{"compound": "regular C-C bond with added 2 F near the interface of SiO2 on the polar faces of 4H-SiC (model 4)", "system": "interface 1 (SiO₂ on the silicon face, (0001), of 4H-SiC), 1.1 Å into the 4H-SiC", "method": "TASK", "remark": "one site in one model; one charge is only metastable; the passivant doesn't stay bonded at the defect; the defect moves or rebonds away from this site; the same calculation in HSE06 missed its lab check", "transition level above valence band of 4H-SiC (+2/+1) [eV]": -0.60}
{"compound": "near-interface O vacancy in Al₂O₃/4H-SiC(0001)", "system": "4H-SiC(0001̄)/a-Al₂O₃, C face, interface 2, 4.3 Å into a-Al₂O₃, site coordinated by 3 Al", "method": "HSE06 hybrid DFT", "remark": "one site in one model; a metastable level; not converged with the cell's size; a lower structure may be missing; this method missed its lab check", "transition level above valence band of 4H-SiC (+2/+1) [eV]": 1.58, "transition level below conduction band of 4H-SiC (+2/+1) [eV]": 1.55, "transition level above valence band of amorphous Al2O3 (+2/+1) [eV]": 3.63, "transition level below conduction band of amorphous Al2O3 (+2/+1) [eV]": 1.80}